DFT results

Sr9Ti6O22 (P2/m), (010)-oriented surface by r2SCAN+U → VBM depth below vacuum 3.09 eV